Simulation summary

At the PBE0-D3(BJ) level, gaseous MgI shows an electric dipole moment of 3.28 D, an E(HOMO) of -5.68 eV, a calculated HOMO–LUMO gap of 2.75 eV, a zero-point vibrational energy of 1.8 kJ mol⁻¹, a standard molar entropy at 298 K of 253 J/(mol K) and a strongest infrared absorption peak, harmonic wavenumber of 308 cm⁻¹.

According to DD-PBE0, a substitutional nitrogen impurity (N_O) in low-density (5.24 g cm⁻³) amorphous InGaZnO4 (parent site O, CN = 3: Ga (1.83 Å), Zn (1.98 Å), In (2.05 Å)) (remark: a learned potential made the glass; not checked against measurements, and a related check on crystals missed; a single hole may be bound too weakly; one site in one model) has a defect correlation energy U_eff of 1.13 eV.